[r2SCAN] full-Heusler Co₂MnAl: average linear thermal expansion coefficient at 300 K = 10.8 ×10⁻⁶ K⁻¹, mean coefficient of linear thermal expansion from 300 to 1000 K = 12.3 ×10⁻⁶ K⁻¹, mean linear CTE at 300 K (full QHA) = 11.4 ×10⁻⁶ K⁻¹, electronic contribution to the thermal expansion coefficient = 0.5 ×10⁻⁶ K⁻¹, thermodynamic Gruneisen parameter (300 K) = 1.80, thermal pressure coefficient at 300 K = 5.8 MPa/K
[r2SCAN+rVV10] ZrSeS [P3m1, #156]: computed direct band gap = 1.56 eV
[r2SCAN] Sr2Zn2O2TeSe [P3m1] (remark: signs depend on the cell's orientation): piezoelectric constant e15 = -0.38 C/m2, piezoelectric constant e22 = 0.08 C/m2, piezoelectric constant e31 = -0.30 C/m2, piezoelectric constant e33 = 0.08 C/m2
[r2SCAN] calcium tantalum nitride (Ca₃TaN₃) [Cmcm, #63]: Ca RMS displacement per axis at 298 K = 0.085 Å, Ta RMS displacement per axis at 298 K = 0.065 Å, N RMS displacement per axis at 298 K = 0.091 Å
[r2SCAN] strontium copper oxide (Sr₃Cu₂O₅) [Immm, #71], 300 K: a-axis lattice thermal conductivity of a single 100 nm grain = 4.6 W/mK, phonon thermal conductivity in the b direction inside one 100 nm grain = 6.3 W/mK, lattice thermal conductivity along the c axis within a single 100 nm grain = 3.8 W/mK
[HSE06] CaCO₃ [P321, #150]: ion-clamped dielectric constant = 2.53, refractive index (RI) = 1.59, double refraction = 0.159, below-gap reflectance = 0.052, electronic contribution to the polarizability = 4.97 Å³ per formula unit [expt.: CaCO3 (calcite): refractive index 1.658 (at 589 nm, one index of a birefringent crystal); CaCO3 (calcite, R-3c): electronic permittivity 2.683 (in the basal plane, extrapolated from visible refractive index, refractive index dispersion), size of the birefringence 0.17 (visible)]
[r2SCAN+SOC] Cs₂TeO₃ [P321, #150], electrons: absolute Seebeck coefficient S(T = 900 K) at doping level N = 1e+18 cm⁻³ = -756 μV/K, absolute Seebeck coefficient S(T = 900 K) at doping level N = 1e+19 cm⁻³ = -557 μV/K, absolute Seebeck coefficient S(T = 900 K) at doping level N = 1e+20 cm⁻³ = -359 μV/K, absolute Seebeck coefficient S(T = 900 K) at doping level N = 1e+21 cm⁻³ = -166 μV/K
[r2SCAN] CoAsS [P2₁3, #198]: formation energy = -0.47 eV atom⁻¹
[r2SCAN] La3YV4O16 [C222]: phonon cutoff frequency = 948 cm^-1, highest long-wavelength LO phonon frequency ωLO = 947 cm^-1, average phonon frequency ⟨ω⟩ = 372 cm^-1, equivalent Debye temperature for the first phonon frequency moment = 714 K, widest phononic band gap = 260 cm^-1, zero-point energy (ZPE) = 69.2 meV per atom
[HSE06] VO2 [Pmma], O 1s core level: electron binding energy with the valence band edge Ev taken as zero = 527.17 eV
[r2SCAN+U and HSE06] barium cobalt titanium oxide (Ba₄CoTi₂O₁₀) [Cmce, #64] (remark: has imaginary modes): ion-clamped dielectric constant = 4.41, refractive index (RI) = 2.10, double refraction = 0.083, below-gap reflectance = 0.126, electronic contribution to the polarizability = 31.5 Å³ per formula unit, max. polar LO freq. = 805 cm^-1
[r2SCAN and r2SCAN+rVV10] wurtzite CdSe [P6₃mc, #186]: max. polar LO freq. = 207 cm^-1 [expt.: zone-centre LO phonon 210 cm⁻¹ (bulk, Raman)]
[r2SCAN+rVV10] C6H10CdCl4N2 [P21/c] (remark: without LO-TO splitting): top zone-centre optical mode = 3203 cm^-1
[r2SCAN+U] delafossite CoPdO₂, 300 K: median free path ℓ of the phonons that carry heat = 160 nm, κ-weighted median phonon speed = 3.8 km s⁻¹, κ-weighted median phonon relaxation time = 36 ps
[r2SCAN+rVV10] silver cadmium gallium telluride (AgCdGaTe₃) [Cm, #8]: dω_max/dP = 6.0 cm-1/GPa, −∂ln ν/∂ln V for the topmost phonon mode = 1.26, minimum mode Grüneisen parameter γ_min (ω ≥ 50 cm-1) = -0.2, K = 46 GPa
[r2SCAN] Nb₃O₇F [Cm, #8], 300 K: κ_lat = 7.4 W/mK, isotopically pure lattice thermal conductivity = 7.4 W/mK, κph with boundary scattering for 100 nm grains = 5.6 W/mK, lattice component of thermal diffusivity = 2.9 mm²/s, isochoric heat capacity per unit volume = 2.53 MJ/(m³ K), anharmonic linewidth/frequency (heat-capacity-weighted, %) = 2.7